Simulation summary

compound & symmetry & case & method & surface energy σ [J m-2] \\
\hline
tantalum tungsten nitride (TaWN) & P31m & (10-10) face, 4.5 Å thin film & MACE-MPA-0 (machine-learned potential) & 2.25 \\